First-principles data

r2SCAN+rVV10 gives the reaction C4H11O3Si* + H2O → Si(nBu)(OH)3 + OH* at a full inhibitor layer of butyltrihydroxysilane (bound by Si(nBu)(OH)3 → SiC4H11O3* + ½ H2; 5.4 per nm²) on bare (111) face of copper (surface cell area 1.48 nm²) (remark: this method missed its lab check on layers' densities and losses; a higher saddle may lie on the way; a lower path may exist) a transition-state energy (relative to the separated reactants) of 0.37 eV and a largest barrier from a minimum on the path itself of 0.28 eV.

transition-state theory on optB88-vdW//r2SCAN+rVV10 predicts that tricarbonyl(trimethylenemethane)ruthenium adsorbed on a full inhibitor layer of phenol (bound by phenol + OH* → C6H5O* + H2O; 4.1 per nm²), less one molecule per cell, on a-SiO2 with a surface OH coverage of 4.1 per nm² (surface cell area 1.45 nm²) (remark: not checked against measurements; one patch of a glass that a learned potential made; the slab has a lower form; with estimated vibrations) has a Arrhenius activation energy of molecular desorption (250 °C) of 0.69 eV, a log10 of the rate constant of molecular desorption in s⁻¹ (150 °C) of 9.3, a log10 of the rate constant of molecular desorption in s⁻¹ (250 °C) of 10.9 and a log10 of the rate constant of molecular desorption in s⁻¹ (350 °C) of 11.9.

r2SCAN+rVV10 predicts that the reaction O-H* + Ru(tmm)(CO)3 → O-Ru(CO)3(tmm·H)* (Ru(tmm)(CO)3 = tricarbonyl(trimethylenemethane)ruthenium) on aminated m-HfO2(001) with 3.8 bridging NH2/nm² and 3.8 bridging OH/nm² (surface cell area 1.06 nm²) (remark: not checked against measurements; the slab has a lower form) has a reaction energy (from the separated reactants to the adsorbed products) of -0.63 eV.

rev-vdW-DF2//r2SCAN+rVV10 predicts that the reaction Ru(CO)3(chd·H)* + H2 → RuH(CO)3* + chd·H2 on amorphous TiO2 with 4.1 OH per nm², carrying the product of O-H* + Ru(chd)(CO)3 → O-Ru(CO)3(chd·H)* (surface cell area 1.46 nm²) (remark: not checked against measurements; one patch of a glass that a learned potential made) has an activation barrier (from the adsorbed state) of 1.15 eV, a transition-state energy (relative to the separated reactants) of 1.05 eV, a reaction energy (from the separated reactants to the adsorbed products) of 0.32 eV, a reaction energy (from the separated reactants to the separated products) of 0.98 eV, a reaction energy (from the separated reactants to the separated products, with the surface annealed) of 0.33 eV and a desorption energy of the gaseous product of 0.66 eV.

rev-vdW-DF2//r2SCAN+rVV10 gives the reaction O-H* + SiMe2(C2H4CF3)(NMe2) → O-SiMe2(C2H4CF3)* + HNMe2 (SiMe2(C2H4CF3)(NMe2) = (dimethylamino)dimethyl(3,3,3-trifluoropropyl)silane) on amorphous Al2O3 with 7.2 OH per nm² (1.11 nm² cell) (remark: not checked against measurements; one patch of a glass that a learned potential made; the slab has a lower form) a reaction energy (from the separated reactants to the adsorbed products) of -1.89 eV and a desorption energy of the gaseous product of 0.80 eV.

transition-state theory on rev-vdW-DF2//r2SCAN+rVV10 predicts that the reaction Hf(MeCp)2Me2 → HfC7H10* + C6H7* + CH3* (in which further bonds part too; Hf(MeCp)2Me2 = dimethylbis(methylcyclopentadienyl)hafnium) on bare Ru(0001) (1.57 nm² cell, gas at 10 Pa) (remark: this method missed its lab check on sticking probabilities; a higher saddle may lie on the way; a lower path may exist; other bonds change too; the saddle may be that of another motion) has a log10 of the reverse rate constant in s⁻¹ (250 °C) of -1.2 and a log10 of the reaction probability per collision (250 °C) of 0.0.

r2SCAN+rVV10 gives H2 adsorbed on Si(100)-(2×1), with one H on each dimer atom, carrying the product of MoOF4 → MoOF4* (with new covalent bonds, with further changes of bonds) (1.18 nm² cell) (remark: the precursor's own reaction is doubtful) a shortest distance from the molecule's H to the surface's Mo of 2.31 Å.

rev-vdW-DF2//r2SCAN+rVV10 gives MoO2Cl2 adsorbed on a full inhibitor layer of (dimethylamino)dimethyl(3,3,3-trifluoropropyl)silane (bound by SiMe2(C2H4CF3)(NMe2) → SiC7H15NF3* + ½ H2; 2.0 per nm²), less one molecule per cell, on bare (110) face of molybdenum (surface cell area 1.54 nm²) (remark: not checked against measurements) a molecular adsorption energy (negative if bound) of -5.02 eV.

transition-state theory on optB88-vdW//r2SCAN+rVV10 gives the reaction [C8H17O3P]H* + MoO2Cl2 → [C8H17O3P]MoOCl2(OH)* at a full inhibitor layer of octylphosphonic acid (bound by OctPO3H2 → PC8H18O3* + ½ H2; 5.0 per nm²), less one molecule per cell, on clean TiN (100) facet (1.78 nm² periodic slab, gas held at 10 Pa) (remark: not checked against measurements; a higher saddle may lie on the way; from a constrained structure, not a true saddle; its electronic state is in doubt; the product can fall back, so it assumes a further step that takes 1 s; the top may be a constrained point on the way into the layer; with estimated vibrations) a log10 of the net rate per site in s⁻¹, ignoring competing reactions (250 °C) of -1.1, a log10 of the net rate per site in s⁻¹, ignoring competing reactions (400 °C) of -3.6 and a log10 of the net rate per site in s⁻¹, ignoring competing reactions (550 °C) of -5.5.

transition-state theory on r2SCAN+rVV10 predicts that the reaction GeCl4 → GeCl3* + Cl* on Si0.5Ge0.5(100)-(2×1), with one H on each dimer atom (1.22 nm² cell, gas at 10 Pa) (remark: this method missed its lab check on sticking probabilities; one random arrangement of the alloy; other bonds change too; with estimated vibrations) has a log10 of the net rate per site in s⁻¹, ignoring competing reactions (150 °C) of -14.8, a log10 of the net rate per site in s⁻¹, ignoring competing reactions (250 °C) of -11.9, a log10 of the net rate per site in s⁻¹, ignoring competing reactions (350 °C) of -9.9 and a log10 of the net rate per site in s⁻¹, ignoring competing reactions (450 °C) of -8.6.

rev-vdW-DF2//r2SCAN+rVV10 predicts that the reaction C11H26NSi* + H2O → C11H27NSi + OH* at a full inhibitor layer of (dimethylamino)dimethyl(octyl)silane (bound by SiMe2(nOct)(NMe2) → SiC11H26N* + CH3*; 1.3 per nm²) on bare (110) face of tungsten (surface cell area 1.48 nm²) (remark: r2SCAN+rVV10 missed its lab check on layers' densities and losses) has a reaction energy (from the separated reactants to the separated products) of 1.59 eV and a reaction energy (from the separated reactants to the separated products, with the surface annealed) of 1.51 eV.

transition-state theory on optB88-vdW//r2SCAN+rVV10 predicts that the reaction [C2H5O]* + Ru(EtCp)2 → EtCp* + [C2H5O]Ru(EtCp) (Ru(EtCp)2 = bis(ethylcyclopentadienyl)ruthenium) at a full inhibitor layer of ethanol (bound by EtOH + OH* → C2H5O* + H2O; 3.4 per nm²), less one molecule per cell, on OH-terminated a-MoO3 (4.1 OH/nm²) as a model for molybdenum native oxide (1.46 nm² periodic slab, gas held at 10 Pa) (remark: not checked against measurements; no saddle was found; one patch of a glass that a learned potential made; the adsorbed precursor is ionized, so this holds only at about one per cell; the products lie above the transition state; with estimated vibrations) has a log10 of the net rate per site in s⁻¹, ignoring competing reactions (150 °C) of -21.5, a log10 of the net rate per site in s⁻¹, ignoring competing reactions (250 °C) of -16.2 and a log10 of the net rate per site in s⁻¹, ignoring competing reactions (350 °C) of -13.1.

rev-vdW-DF2//r2SCAN+rVV10 predicts that the reaction O-[C5H13O2Si]* + MoCl5 → O-MoCl4* + [C5H13O2Si]Cl at a full inhibitor layer of trimethoxy(propyl)silane (bound by Si(nPr)(OMe)3 + H* → SiC5H13O2* + CH4O; 1.6 per nm²) on amorphous Ta2O5 with 4.7 OH per nm² (1.27 nm² cell) (remark: not checked against measurements; an unconfirmed saddle; one patch of a glass that a learned potential made; the slab has a lower form) has a transition-state energy (relative to the separated reactants) of 0.68 eV and an activation barrier (from the adsorbed state) of 1.69 eV.

r2SCAN+rVV10 gives the reaction N-H* + RuCp2 → N-Ru(C5H5)* + CpH (RuCp2 = bis(cyclopentadienyl)ruthenium) on a-Si3N4 (F: 4.3 nm⁻², NH: 4.3 nm⁻²) (surface cell area 1.16 nm²) (remark: one patch of a glass that a learned potential made; the slab has a lower form) a Bader charge of the reacting N atom at the transition state of -2.04 e, a Bader charge of the reacting H atom at the transition state of 0.34 e and a Bader charge of the reacting Ru atom at the transition state of 0.78 e.

transition-state theory on rev-vdW-DF2//r2SCAN+rVV10 gives the reaction Hf(NMe2)4 → C8H23HfN4* + H* (by C-H scission; Hf(NMe2)4 = tetrakis(dimethylamido)hafnium) at a full inhibitor layer of butanethiol (bound by BuSH → C4H9S* + H*; 3.6 per nm²), less one molecule per cell, on bare CoSi2(111) slab with a Si-Co-Si top trilayer (1.10 nm² periodic slab, gas held at 10 Pa) (remark: not checked against measurements; assumes that the H is carried off; other bonds change too; with estimated vibrations) a log10 of the net rate per site in s⁻¹, ignoring competing reactions (150 °C) of -14.3, a log10 of the net rate per site in s⁻¹, ignoring competing reactions (250 °C) of -13.3 and a log10 of the net rate per site in s⁻¹, ignoring competing reactions (350 °C) of -12.5.

transition-state theory on r2SCAN+rVV10 (no better than guessing on published processes) predicts that the initial uptake of dimethylbis(methylcyclopentadienyl)hafnium with no inhibitor on TiN(100) (bare) versus OH-terminated a-SiO2 at 4.1 per nm² (precursor pressure of 10 Pa) (remark: this method missed its lab check on sticking probabilities; first steps on ideal surfaces, not a film's selectivity; one patch of a glass that a learned potential made; the limits are for a further step that takes 1 s or no time; the slab has a lower form; this approach missed its lab check on selectivity; uptake on TiN(100) may be too high) has a lower limit of log10 of the uptake rate on TiN(100) over that on SiO2 (150 °C) of -7.0, a lower limit of log10 of the uptake rate on TiN(100) over that on SiO2 (250 °C) of -5.6, a lower limit of log10 of the uptake rate on TiN(100) over that on SiO2 (350 °C) of -4.7, a upper limit of log10 of the uptake rate on TiN(100) over that on SiO2 (150 °C) of -4.3, a upper limit of log10 of the uptake rate on TiN(100) over that on SiO2 (250 °C) of -3.4 and a upper limit of log10 of the uptake rate on TiN(100) over that on SiO2 (350 °C) of -2.8.

ωB97M-V//r2SCAN+rVV10 gives the reaction O-H* + Ru(tmm)(CO)3 → O-Ru(CO)3(tmm·H)* (Ru(tmm)(CO)3 = tricarbonyl(trimethylenemethane)ruthenium) on hydroxylated (0001) surface of hexagonal La2O3 with 10.0 OH groups per nm² (surface cell area 1.20 nm²) (remark: not checked against measurements; the slab has a lower form; the surface has many forms, and lower ones may exist) a reaction energy (from the separated reactants to the adsorbed products) of -0.12 eV.

transition-state theory on rev-vdW-DF2//r2SCAN+rVV10 predicts that the reaction Ru(acac)2(CO)2 → C12H13O6Ru* + H* (by C-H scission; Ru(acac)2(CO)2 = bis(acetylacetonato)dicarbonylruthenium) on bare (111) face of platinum (1.67 nm² periodic slab, gas held at 10 Pa) (remark: this method missed its lab check on sticking probabilities; assumes that the H is carried off; its electronic state is in doubt; the adsorbed molecule has a nearly broken bond) has a log10 of the net rate per site in s⁻¹, ignoring competing reactions (150 °C) of 3.8, a log10 of the net rate per site in s⁻¹, ignoring competing reactions (250 °C) of 4.1, a log10 of the net rate per site in s⁻¹, ignoring competing reactions (350 °C) of 4.0 and a log10 of the net rate per site in s⁻¹, ignoring competing reactions (450 °C) of 4.0.

RPBE//r2SCAN+rVV10 gives the reaction C3H9Si* → CH3* + C2H6Si* at a full inhibitor layer of (dimethylamino)trimethylsilane (bound by SiMe3(NMe2) → SiC3H9* + C2H6N*; 1.3 per nm²) on bare C54-TiSi2(001) slab (surface cell area 1.57 nm²) (remark: r2SCAN+rVV10 missed its lab check on layers' densities and losses; the slab has a lower form) an activation barrier of 1.10 eV.

optB88-vdW//r2SCAN+rVV10 predicts that the reaction Ru(EtCp)2 → C14H17Ru* + H* (by C-H scission; Ru(EtCp)2 = bis(ethylcyclopentadienyl)ruthenium) at a full inhibitor layer of butanethiol (bound by BuSH → C4H9S* + H*; 4.4 per nm²) on bare NiSi(010) surface, indexed in Pnma with b as the shortest axis (surface cell area 1.13 nm²) (remark: not checked against measurements; a surface atom is drawn up, over an unknown barrier; from a constrained structure, not a true saddle; the slab has a lower form) has a transition-state energy (relative to the separated reactants) of 2.99 eV, an activation barrier (from the adsorbed state) of 4.05 eV and a shift of the transition-state energy by the inhibitor (inhibited less uninhibited surface, each at its best site) of 3.96 eV.